{"formula": "HfO₂", "sg": "Pca2₁, No. 29", "case": "vacancy–vacancy complex (V(O)–V(Hf)), charge -1, spin 1/2, on the O site with 3 Hf at a mean 2.10 Å, about C1 symmetry, nucleus: Hf with 7 O at 2.08 to 2.23 Å, 2.08 Å from the atom with the most spin", "xc": "DD-PBE0 on HSE06 geometries", "remark": "this charge is never the stable one; the electron may be partly the host's own; the isotropic part lacks core polarization", "isotropic hyperfine coupling constant of ¹⁷⁷Hf [MHz]": -16.5, "b(¹⁷⁷Hf) in A∥ = a + 2b [MHz]": -0.84}